First-principles data

* HfNb3Al2C2 (space group #156): LDA electronic density of states near the Fermi level (within about 0.2 eV) 0.372 states/eV per atom
* TiNbO4 (space group I-4m2), -1.6% uniaxial strain along [110]: MACE-MPA-0 (machine-learned potential) cell volume per atom 12.5 Å3/atom
* ordered Sn0.25Ge0.75Se0.625Te0.375 (space group #6): HSE06@PBE calculated bandgap energy 0.89 eV
* Ti4VC5 (space group #166): GFN1-xTB (tight binding) Hill-averaged shear modulus GH 132.2 GPa, isotropic Young's modulus in the Voigt–Reuss–Hill (VRH) scheme 339.9 GPa, elastic constant C11 449.9 GPa, elastic constant C12 180.9 GPa, elastic constant C13 175.2 GPa, elastic constant C33 411.9 GPa